r²SCAN gives the (101̄1) surface plane of Dy₅Tl₃ (space group P6₃/mcm) (terminated by Dy over DyTl) a work function φ of 3.3 eV.
r²SCAN with HSE06 band edges gives a magnesium-on-gallium substitution in Ga₇N₈Sc (space group Cm) (site 4b at 0.25 0.25 0.5, in the growth that favours it most) (remark: further charges may be stable) an E_f(q = +1, E_F = E_VBM) of 2.63 eV, an E_f(q = 0, E_F = E_VBM) of 1.98 eV and an E_f(q = -1, E_F = E_VBM) of 2.60 eV.
r²SCAN with HSE06 band edges predicts that a nitrogen-on-sulfur substitution in AlCu₂InS₄ (space group I4̄2m) (in the growth that favours it most) (remark: further charges may be stable) has an E_f(q = 0, E_F = E_VBM) of 2.47 eV and an E_f(q = -1, E_F = E_VBM) of 3.14 eV.
r²SCAN+rVV10 with HSE06 band edges predicts that a fluorine-on-selenium substitution in GeLaSe₄Tl (space group Pbca) (site 8c at 0.03 0.69 0.0, in the growth that favours it most) has a defect formation energy E^f for a mid-gap Fermi level of 1.42 eV.
r²SCAN with HSE06 band edges gives a nitrogen-on-sulfur substitution in pyrite-type ruthenium disulfide an unpaired electron count at charge +1 of 0.00, an unpaired electron count at charge 0 of 1 and an unpaired electron count at charge -1 of 0.00.
HSE06 gives the complex formed by an oxygen vacancy and an aluminum-on-hafnium substitution in HZO (HfZrO₄) (space group Pc) (an ordered alloy) a pairing energy for Al_Hf⁰ + V_O²⁺ → (Al_Hf-V_O)²⁺ (positive means attraction) of 0.72 eV, a pairing energy for Al_Hf⁻ + V_O²⁺ → (Al_Hf-V_O)⁺ (positive means attraction) of 1.24 eV, a pairing energy for Al_Hf⁻ + V_O⁺ → (Al_Hf-V_O)⁰ (positive means attraction) of 0.81 eV, a pairing energy for Al_Hf⁻ + V_O⁰ → (Al_Hf-V_O)⁻ (positive means attraction) of 0.36 eV and a pairing energy for Al_Hf⁻ + V_O²⁻ → (Al_Hf-V_O)³⁻ (positive means attraction) of -0.24 eV.
r²SCAN gives the (001) surface plane of La₃S₈Y₄ (space group C2/m) (terminated by S over La₃YS₂ and, on the other side, terminated by Y₃S₄ over S) an average surface energy of the two slab faces of 0.64 J/m2 and an average isotropic surface stress (positive = tensile) of 1.1 N/m.
r²SCAN predicts that the (101) surface of Ti2Cu3 (space group P4/nmm) (ending in half a plane of Cu over TiCu) has a mean of the two principal surface stresses (tension positive) of 2.2 N/m.
r²SCAN predicts that the (001) surface plane of potassium permanganate (KMnO₄) (space group Pnma) (terminated by O over O and K) has a Δz of surface O (positive away from the slab center) of -0.04 angstrom.
HSE06 predicts that the (101) surface plane of chalcopyrite GaInSb₂ (terminated by half a layer of Sb over Ga, from the bulk band edges) has an ionisation energy of 4.7 eV.
HSE06 predicts that the (001) surface of Ca2(Se2O5)(SeO3) (space group P-1) (ending in O over SeO, from the bulk band edges) has an ionisation energy of 7.2 eV.
HSE06 gives a strontium-on-silver substitution in chalcopyrite silver gallium selenide (space group I4̄2d) (remark: further charges may be stable) a donor level (+/0) above E_v of 1.39 eV and a donor level (+/0) below E_c of 0.01 eV.
PBE0 predicts that the complex formed by a zirconium-on-yttrium substitution and a fluorine-on-oxygen substitution in bixbyite yttrium oxide has a pairing energy for F_O⁺ + Zr_Y⁺ → (F_O-Zr_Y)²⁺ (positive means attraction) of -0.40 eV, a pairing energy for F_O⁰ + Zr_Y⁺ → (F_O-Zr_Y)⁺ (positive means attraction) of 0.15 eV, a pairing energy for F_O⁻ + Zr_Y⁺ → (F_O-Zr_Y)⁰ (positive means attraction) of 0.50 eV, a pairing energy for F_O⁻ + Zr_Y⁰ → (F_O-Zr_Y)⁻ (positive means attraction) of 0.36 eV and a pairing energy for F_O⁻ + Zr_Y⁻ → (F_O-Zr_Y)²⁻ (positive means attraction) of 0.15 eV.
r²SCAN predicts that one carbon and one tungsten atom with their lattice sites swapped in ε-Fe2N-type ditungsten carbide (charge: 0) (remark: ends as another defect, in which an exchanged atom lies far from the site that it was given) has an energy required to interchange two atoms on nearby lattice sites of 9.17 eV.
r²SCAN predicts that a random alloy of Cu2CdSiSeS3 (space group Pmn21) has a heat of mixing of 5.7 meV atom⁻¹, a regular-solution interaction parameter of 0.061 eV per shared site, a ρ_calc of 4.62 g/cm³ and a relative volume of mixing ΔV_mix/V_Vegard of 0.0 %.
r²SCAN predicts that the (210) surface of YIrSn (space group Pnma) (ending in Ir over Y) has a Δz of surface Ir (positive away from the slab center) of -0.39 angstrom.
HSE06 predicts that the (101) surface plane of BiInPd₂Ti₂ (space group I4̄2d) (terminated by Pd over TiBi, Pd and TiIn, from the bulk band edges) has an electron affinity χ of 3.7 eV.
r²SCAN gives the (0001) surface plane of lead sesquioxide (Pb₂O₃) (space group R3̄) (terminated by Pb over 3 O, from the bulk band edges) an ionisation energy of 5.1 eV.
r²SCAN predicts that one rhodium and one silicon atom with their lattice sites swapped in Er₂RhSi₃ (space group P6₃/mmc) (charge: 0) has an energy required to interchange two atoms on nearby lattice sites of 1.48 eV.
r²SCAN gives the (111) surface plane of Ba₂BiIrO₆ (space group P1̄) (terminated by half a layer of Bi over Ba) a local magnetic moment of the topmost Ir atoms of 0.74 μB.
r²SCAN+rVV10 with HSE06 band edges predicts that a scandium-on-molybdenum substitution in molybdenite (molybdenum disulfide) (space group P6₃/mmc) (remark: further charges may be stable) has a ZPL energy for electron capture by the 0 charge state of 1.30 eV, a d_FC (electron capture, initial charge state 0) of 0.02 eV, a luminescence band maximum for radiative capture of an electron by the defect with charge 0 of 1.29 eV and a spectral width of the emission at T = 300 K (e⁻ capture, initial q = 0) of 0.07 eV.
r²SCAN predicts that the (001) surface of AuAl (space group P21/m) (ending in half a plane of Al over Al and Au) has a work function φ of 4.2 eV.
r²SCAN+U predicts that the (111) surface plane of bismuth nickel manganese oxide (Bi₂NiMnO₆) (space group C2/c) (terminated by O (out of Bi₂O₂) over Bi₂O (out of Bi₂O₂) and O, from the bulk band edges) has an electron affinity χ of 3.8 eV.
r²SCAN predicts that the (101) surface plane of chalcopyrite beryllium silicon nitride (terminated by half a layer of N over Be, N and Si, from the bulk band edges) has an ionisation energy of 8.1 eV.